Computed values

crystal  symmetry  system  theory  work function Φ [eV]
Sm2Ga2Te  R-3m  (10-17) surface  r2SCAN+rVV10  3.44
Rh$_6$Sn$_4$B(0001) surface  No. 194  -  r²SCAN  4.65